Relaxed structures from a DFT study of B on Ga's site at the Ga core of the Lomer edge dislocation in GaAs (F-43m)

They can include metastable forms and reference structures, such as a clean host or a free molecule. Learned potentials proposed many of the starting structures, and made any amorphous part.

The defect in the dipole's cell (As280BGa279, charge +2), relaxed in r2SCAN:
560
Lattice="19.9079 -20.1493 -2.0116 19.9108 20.1493 1.9971 0 0 16.0337" pbc="T T T"
As 10.615 -5.245 -0.257
Ga 8.658 -6.639 -0.057
Ga 12.572 -6.639 -0.058
Ga 19.949 -18.001 -0.007
As 22.049 -16.566 -0.009
As 18.073 -16.508 -0.008
Ga 20.444 -12.253 -0.008
Ga 24.438 -12.286 -0.009
Ga 16.546 -12.141 -0.004
Ga 12.632 -11.982 -0.006
As 26.513 -10.883 -0.01
As 18.535 -10.758 -0.006
As 22.458 -10.817 -0.009
As 10.615 -10.678 -0.005
As 14.636 -10.677 -0.005
Ga 16.519 -6.58 -0.006
Ga 20.379 -6.482 -0.009
Ga 24.383 -6.469 -0.01
Ga 28.47 -6.375 -0.01
Ga 32.581 -6.375 -0.012
As 6.716 -5.24 -0.004
As 14.515 -5.24 -0.007
As 18.36 -5.04 -0.009
As 22.321 -5.027 -0.009
As 26.358 -4.973 -0.01
As 34.693 -4.973 -0.012
As 30.525 -4.853 -0.011
Ga 8.838 -1.533 -0.04
Ga 12.393 -1.533 -0.041
Ga 5.491 -0.846 0
Ga 15.741 -0.846 -0.004
Ga 1.528 -0.747 -0.001
Ga 19.704 -0.747 -0.008
Ga 23.732 -0.698 -0.009
Ga 37.32 -0.698 -0.014
Ga 27.821 -0.619 -0.011
Ga 33.23 -0.618 -0.013
Ga 10.615 -4.1 1.882
As 19.548 -19.399 1.998
Ga 18.29 -15.093 1.998
Ga 22.26 -15.142 1.996
As 20.33 -13.674 1.996
As 24.353 -13.746 1.992
As 16.474 -13.515 2
Ga 18.536 -9.367 1.998
Ga 22.461 -9.372 1.995
Ga 26.503 -9.392 1.995
Ga 30.525 -9.396 1.995
Ga 10.615 -9.328 1.991
Ga 14.606 -9.305 1.979
As 8.634 -7.973 1.965
As 12.596 -7.973 1.963
As 16.58 -7.938 1.999
As 20.474 -7.904 1.996
As 24.466 -7.93 1.995
As 28.512 -7.873 1.994
Ga 6.794 -3.899 2.008
Ga 14.437 -3.899 2.006
Ga 18.182 -3.639 2.001
Ga 22.14 -3.599 1.996
Ga 26.226 -3.518 1.994
Ga 34.826 -3.519 1.992
Ga 30.526 -3.359 1.993
As 5.107 -2.219 2.014
As 16.123 -2.219 2.01
As 20.055 -2.147 1.999
As 24.062 -2.115 1.996
As 36.989 -2.115 1.991
As 28.225 -2.021 1.994
As 32.826 -2.02 1.992
Ga 8.217 1.912 2.037
Ga 13.015 1.912 2.034
Ga 4.06 2.1 2.01
Ga 17.172 2.1 2.004
Ga 21.192 2.148 1.997
Ga 25.129 2.207 1.996
Ga 35.923 2.207 1.99
Ga 28.792 2.684 1.994
Ga 32.258 2.684 1.992
As 10.616 3.122 2.005
As 6.261 3.456 1.994
As 14.971 3.455 1.991
As 19.091 3.583 1.997
As 23.068 3.641 1.996
As 26.769 3.935 1.994
As 34.282 3.934 1.992
As 30.525 4.281 1.993
Ga 8.603 7.728 2.003
Ga 12.63 7.728 2.002
Ga 16.704 7.863 1.999
Ga 20.698 7.896 1.997
Ga 24.596 8.008 1.997
Ga 28.51 8.167 1.993
As 10.617 9.249 2.001
As 14.628 9.266 1.999
As 18.683 9.332 1.998
As 22.607 9.392 1.996
As 26.505 9.472 1.996
Ga 24.623 13.569 1.995
Ga 16.76 13.68 1.999
Ga 20.763 13.667 1.996
As 18.821 15.122 1.997
As 22.782 15.109 1.995
As 8.804 -2.571 2.086
As 12.426 -2.571 2.085
Ga 19.944 -17.998 4.004
As 22.042 -16.563 4.001
As 18.069 -16.505 4.004
Ga 20.441 -12.252 4.001
Ga 24.439 -12.29 3.999
Ga 16.533 -12.126 3.997
Ga 12.629 -11.971 4
As 26.512 -10.884 3.999
As 18.532 -10.755 4.002
As 22.458 -10.819 3.999
As 10.615 -10.662 3.999
As 14.624 -10.652 3.99
Ga 8.64 -6.677 3.998
Ga 12.591 -6.677 3.996
Ga 16.514 -6.573 4.003
Ga 20.381 -6.483 4.001
Ga 24.385 -6.47 3.999
Ga 28.47 -6.375 3.998
Ga 32.58 -6.375 3.997
As 10.615 -5.348 3.966
As 6.722 -5.239 4.017
As 14.508 -5.239 4.015
As 18.365 -5.043 4.005
As 22.324 -5.029 4.001
As 26.359 -4.974 3.998
As 34.691 -4.974 3.996
As 30.525 -4.852 3.997
Ga 5.531 -0.823 4.02
Ga 15.7 -0.823 4.015
Ga 1.527 -0.742 4.01
Ga 19.705 -0.742 4.004
Ga 23.735 -0.697 4.001
Ga 37.317 -0.697 3.996
Ga 27.823 -0.618 3.999
Ga 33.229 -0.618 3.997
As 7.734 0.532 4.02
As 13.497 0.532 4.017
As 3.669 0.699 4.01
As 17.562 0.699 4.004
As 21.592 0.75 4.002
As 25.626 0.821 4.001
As 35.426 0.822 3.995
As 29.282 1.349 3.999
As 31.768 1.348 3.998
Ga 10.617 4.652 4.019
Ga 6.413 4.907 4.005
Ga 14.82 4.906 4.003
Ga 18.882 5.007 4.002
Ga 22.851 5.056 4.002
Ga 26.68 5.307 3.999
Ga 34.372 5.306 3.996
Ga 30.526 5.579 3.998
As 8.583 6.218 4.006
As 12.65 6.218 4.005
As 16.787 6.403 4
As 20.811 6.475 4.001
As 24.666 6.635 4.001
As 28.516 6.839 3.999
As 32.536 6.839 3.997
Ga 14.639 10.757 4.004
Ga 18.681 10.777 4.002
Ga 22.606 10.783 4
Ga 26.536 10.844 3.979
As 16.676 12.219 4.003
As 20.668 12.245 4
As 24.562 12.212 4
As 12.63 12.276 4.004
Ga 22.96 16.51 4.004
Ga 19.002 16.55 4.003
As 21.087 18.003 4.002
Ga 9.401 -1.197 4.061
Ga 11.83 -1.196 4.061
As 19.549 -19.401 6.006
Ga 18.282 -15.082 6.006
Ga 22.257 -15.141 6.006
As 20.327 -13.672 6.006
As 24.35 -13.744 6.007
As 16.465 -13.499 6.007
Ga 18.535 -9.362 6.006
Ga 22.462 -9.372 6.003
Ga 26.503 -9.391 6.002
Ga 30.525 -9.396 6.001
Ga 10.615 -9.33 6.009
Ga 14.621 -9.324 6.006
As 8.614 -8.004 6.011
As 12.616 -8.003 6.01
As 16.58 -7.935 6.009
As 20.476 -7.904 6.005
As 24.466 -7.93 6.003
As 28.512 -7.873 6.002
Ga 10.615 -4.032 6.012
Ga 6.829 -3.864 6.013
Ga 14.403 -3.864 6.011
Ga 18.177 -3.629 6.007
Ga 22.141 -3.598 6.005
Ga 26.226 -3.518 6.003
Ga 34.825 -3.519 6.001
Ga 30.526 -3.359 6.001
As 8.786 -2.524 6.017
As 12.445 -2.525 6.017
As 5.109 -2.217 6.016
As 16.122 -2.216 6.011
As 20.057 -2.147 6.006
As 24.064 -2.116 6.004
As 36.987 -2.116 5.999
As 28.226 -2.021 6.002
As 32.825 -2.021 6
Ga 8.188 1.924 6.026
Ga 13.044 1.924 6.023
Ga 4.05 2.102 6.016
Ga 17.182 2.102 6.01
Ga 21.197 2.151 6.007
Ga 25.132 2.209 6.005
Ga 35.92 2.21 6
Ga 28.793 2.687 6.003
Ga 32.257 2.686 6.002
As 10.616 3.112 6.013
As 6.242 3.467 6.013
As 14.99 3.466 6.01
As 19.099 3.586 6.007
As 23.072 3.644 6.008
As 26.771 3.938 6.004
As 34.28 3.938 6.002
As 30.525 4.284 6.004
Ga 8.602 7.725 6.012
Ga 12.632 7.725 6.011
Ga 16.703 7.858 6.007
Ga 20.7 7.897 6.005
Ga 24.608 8.024 5.998
Ga 28.512 8.178 5.999
As 10.617 9.246 6.01
As 14.629 9.265 6.008
As 18.684 9.33 6.006
As 22.609 9.395 6.004
As 26.517 9.497 5.99
Ga 24.628 13.576 6.004
Ga 16.758 13.679 6.007
Ga 20.761 13.666 6.006
As 18.818 15.121 6.006
As 22.777 15.106 6.009
Ga 19.946 -18 8.008
As 22.045 -16.566 8.009
As 18.07 -16.506 8.007
Ga 24.435 -12.284 8.008
Ga 20.44 -12.25 8.009
Ga 16.532 -12.124 8.017
Ga 12.629 -11.97 8.015
As 26.511 -10.882 8.007
As 18.53 -10.753 8.011
As 22.455 -10.815 8.009
As 10.615 -10.662 8.018
As 14.623 -10.65 8.025
Ga 8.64 -6.666 8.02
Ga 12.591 -6.666 8.018
Ga 16.506 -6.565 8.01
Ga 20.378 -6.481 8.009
Ga 24.384 -6.469 8.007
Ga 28.47 -6.375 8.006
Ga 32.581 -6.375 8.005
As 6.724 -5.228 8.013
As 14.507 -5.228 8.011
As 18.363 -5.041 8.01
As 22.323 -5.028 8.009
As 26.359 -4.974 8.007
As 34.691 -4.974 8.005
As 30.525 -4.852 8.005
Ga 9.4 -1.239 8.015
Ga 11.832 -1.239 8.015
Ga 5.543 -0.819 8.016
Ga 15.688 -0.819 8.011
Ga 1.531 -0.742 8.016
Ga 19.701 -0.742 8.01
Ga 23.734 -0.697 8.008
Ga 37.317 -0.697 8.003
Ga 27.823 -0.619 8.007
Ga 33.229 -0.618 8.004
As 7.75 0.522 8.016
As 13.481 0.522 8.013
As 3.672 0.696 8.017
As 17.559 0.696 8.011
As 21.591 0.748 8.009
As 25.626 0.82 8.009
As 35.426 0.821 8.003
As 29.282 1.348 8.006
As 31.768 1.347 8.005
Ga 10.617 4.645 8.016
Ga 6.409 4.907 8.021
Ga 14.824 4.907 8.018
Ga 18.884 5.009 8.011
Ga 22.86 5.067 8.01
Ga 26.682 5.314 8.007
Ga 34.369 5.314 8.005
Ga 30.526 5.587 8.006
As 8.582 6.216 8.016
As 12.65 6.215 8.015
As 16.79 6.405 8.015
As 20.814 6.477 8.011
As 24.675 6.651 8.008
As 28.517 6.849 8.006
As 32.534 6.85 8.005
Ga 14.639 10.758 8.012
Ga 18.68 10.777 8.01
Ga 22.606 10.787 8.008
Ga 26.521 10.825 8.007
As 16.675 12.219 8.011
As 20.665 12.245 8.01
As 24.562 12.214 8.01
As 12.63 12.276 8.012
Ga 22.965 16.52 8.011
Ga 19.002 16.552 8.011
As 21.085 18.002 8.01
As 10.615 -5.343 8.055
As 19.552 -19.401 10.013
Ga 18.29 -15.092 10.011
Ga 22.259 -15.14 10.012
As 20.329 -13.673 10.013
As 24.35 -13.741 10.012
As 16.474 -13.515 10.012
Ga 18.533 -9.364 10.015
Ga 22.459 -9.369 10.013
Ga 26.503 -9.39 10.011
Ga 30.525 -9.394 10.009
Ga 10.615 -9.323 10.023
Ga 14.603 -9.3 10.034
As 12.594 -7.967 10.05
As 16.578 -7.934 10.013
As 20.472 -7.902 10.014
As 24.465 -7.929 10.012
As 28.512 -7.872 10.01
Ga 6.829 -3.866 10.013
Ga 14.403 -3.866 10.011
Ga 18.174 -3.628 10.012
Ga 22.139 -3.597 10.012
Ga 26.226 -3.518 10.011
Ga 34.826 -3.519 10.009
Ga 30.526 -3.359 10.009
As 8.784 -2.524 10.012
As 12.447 -2.525 10.012
As 5.111 -2.217 10.015
As 16.12 -2.216 10.011
As 20.055 -2.147 10.013
As 24.062 -2.116 10.012
As 36.988 -2.116 10.007
As 28.225 -2.021 10.011
As 32.826 -2.021 10.009
Ga 8.198 1.9 10.018
Ga 13.034 1.9 10.016
Ga 4.054 2.099 10.019
Ga 17.178 2.099 10.013
Ga 21.195 2.15 10.012
Ga 25.131 2.209 10.012
Ga 35.921 2.209 10.006
Ga 28.793 2.686 10.009
Ga 32.258 2.685 10.008
As 10.616 3.105 10.019
As 6.252 3.454 10.026
As 14.98 3.454 10.023
As 19.096 3.584 10.015
As 23.071 3.643 10.011
As 26.77 3.938 10.009
As 34.28 3.937 10.007
As 30.525 4.284 10.007
Ga 8.602 7.729 10.016
Ga 12.632 7.728 10.015
Ga 16.706 7.865 10.016
Ga 20.702 7.899 10.014
Ga 24.609 8.026 10.017
Ga 28.512 8.179 10.014
As 10.617 9.249 10.017
As 14.63 9.267 10.016
As 18.686 9.333 10.016
As 22.611 9.397 10.013
As 26.518 9.499 10.025
Ga 24.636 13.585 10.011
Ga 16.759 13.68 10.016
Ga 20.764 13.669 10.014
As 18.819 15.121 10.015
As 22.779 15.108 10.013
As 8.636 -7.967 10.052
Ga 10.615 -4.028 10.101
Ga 19.948 -18.001 12.016
As 22.048 -16.565 12.017
As 18.073 -16.507 12.017
Ga 20.444 -12.252 12.017
Ga 24.438 -12.285 12.016
Ga 16.545 -12.141 12.016
Ga 12.631 -11.981 12.02
As 26.513 -10.882 12.015
As 18.534 -10.756 12.018
As 22.457 -10.816 12.016
As 10.615 -10.676 12.019
As 14.636 -10.677 12.015
Ga 16.516 -6.578 12.019
Ga 20.377 -6.48 12.018
Ga 24.382 -6.469 12.016
Ga 28.47 -6.375 12.015
Ga 32.581 -6.375 12.014
As 6.718 -5.241 12.008
As 14.514 -5.242 12.006
As 18.358 -5.04 12.016
As 22.32 -5.027 12.017
As 26.357 -4.973 12.015
As 34.693 -4.973 12.013
As 30.525 -4.852 12.014
Ga 9.407 -1.243 11.994
Ga 11.824 -1.244 11.993
Ga 5.541 -0.822 12.011
Ga 15.69 -0.821 12.006
Ga 1.533 -0.742 12.022
Ga 19.698 -0.742 12.016
Ga 23.731 -0.697 12.016
Ga 37.32 -0.697 12.011
Ga 27.822 -0.619 12.015
Ga 33.23 -0.618 12.012
As 7.75 0.501 12.032
As 13.481 0.501 12.03
As 3.675 0.695 12.024
As 17.557 0.696 12.018
As 21.588 0.749 12.017
As 25.624 0.82 12.016
As 35.428 0.821 12.011
As 29.282 1.348 12.013
As 31.768 1.348 12.012
Ga 10.616 4.657 12.006
Ga 6.409 4.914 12.019
Ga 14.824 4.914 12.016
Ga 18.882 5.009 12.017
Ga 22.852 5.057 12.015
Ga 26.68 5.307 12.014
Ga 34.371 5.307 12.012
Ga 30.526 5.58 12.013
As 8.582 6.221 12.02
As 12.651 6.221 12.018
As 16.79 6.408 12.02
As 20.812 6.476 12.018
As 24.667 6.635 12.013
As 28.516 6.839 12.013
As 32.535 6.84 12.011
Ga 14.64 10.759 12.02
Ga 18.683 10.779 12.02
Ga 22.609 10.786 12.017
Ga 26.539 10.849 12.035
As 16.677 12.22 12.02
As 20.669 12.247 12.019
As 24.564 12.215 12.014
As 12.63 12.277 12.021
Ga 22.968 16.521 12.015
Ga 19.004 16.552 12.018
As 21.087 18.002 12.017
Ga 8.669 -6.626 12.07
Ga 12.562 -6.626 12.069
As 10.615 -5.218 12.251
As 9.001 -2.763 13.942
As 12.23 -2.764 13.941
As 19.552 -19.401 14.021
Ga 18.29 -15.092 14.022
Ga 22.261 -15.141 14.021
As 20.331 -13.674 14.021
As 24.352 -13.742 14.02
As 16.474 -13.514 14.023
Ga 18.54 -9.368 14.023
Ga 22.463 -9.371 14.02
Ga 26.504 -9.391 14.02
Ga 30.525 -9.395 14.018
Ga 10.615 -9.342 14.025
Ga 14.636 -9.344 14.022
As 8.601 -8.032 14.021
As 12.629 -8.032 14.019
As 16.585 -7.941 14.023
As 20.477 -7.904 14.021
As 24.467 -7.929 14.02
As 28.512 -7.872 14.019
B 10.615 -4.06 14.036
Ga 6.864 -3.911 14.016
Ga 14.369 -3.911 14.014
Ga 18.138 -3.637 14.02
Ga 22.123 -3.598 14.02
Ga 26.219 -3.519 14.019
Ga 34.832 -3.519 14.017
Ga 30.526 -3.361 14.018
As 5.177 -2.223 14.016
As 16.054 -2.223 14.012
As 20.024 -2.151 14.02
As 24.05 -2.116 14.02
As 37.001 -2.117 14.015
As 28.222 -2.022 14.019
As 32.83 -2.021 14.017
Ga 8.209 1.934 13.98
Ga 13.023 1.934 13.977
Ga 4.059 2.103 14.02
Ga 17.173 2.103 14.014
Ga 21.192 2.149 14.02
Ga 25.129 2.207 14.02
Ga 35.923 2.208 14.015
Ga 28.792 2.684 14.018
Ga 32.258 2.684 14.017
As 10.616 3.129 14.016
As 6.253 3.468 14.026
As 14.978 3.468 14.023
As 19.092 3.585 14.022
As 23.068 3.641 14.021
As 26.769 3.935 14.018
As 34.281 3.934 14.016
As 30.525 4.281 14.017
Ga 8.604 7.729 14.024
Ga 12.63 7.729 14.023
Ga 16.704 7.863 14.023
Ga 20.698 7.897 14.022
Ga 24.596 8.009 14.017
Ga 28.51 8.168 14.019
As 10.617 9.249 14.025
As 14.629 9.267 14.024
As 18.684 9.332 14.024
As 22.607 9.393 14.02
As 26.505 9.472 14.016
Ga 24.626 13.571 14.02
Ga 16.76 13.68 14.025
Ga 20.765 13.669 14.023
As 18.822 15.122 14.023
As 22.784 15.109 14.02
As 7.741 0.561 16.008
As 13.491 0.56 16.005
As 3.665 0.708 16.031
As 17.566 0.708 16.025
As 21.588 0.749 16.025
As 25.623 0.82 16.025
As 35.429 0.82 16.019
As 29.282 1.347 16.023
As 31.768 1.347 16.021
Ga 10.616 4.657 16.029
Ga 6.414 4.915 16.031
Ga 14.819 4.915 16.028
Ga 18.88 5.008 16.027
Ga 22.851 5.056 16.025
Ga 26.678 5.306 16.023
Ga 34.373 5.305 16.021
Ga 30.526 5.578 16.022
As 8.584 6.222 16.03
As 12.649 6.221 16.029
As 16.788 6.407 16.028
As 20.81 6.475 16.026
As 24.666 6.635 16.024
As 28.516 6.837 16.022
As 32.536 6.837 16.021
Ga 14.638 10.758 16.029
Ga 18.679 10.777 16.028
Ga 22.601 10.782 16.025
Ga 26.505 10.805 16.022
As 16.675 12.22 16.028
As 20.665 12.245 16.026
As 24.557 12.208 16.024
As 12.63 12.277 16.029
Ga 23.004 16.513 16.023
Ga 19.02 16.551 16.027
As 21.118 17.998 16.024
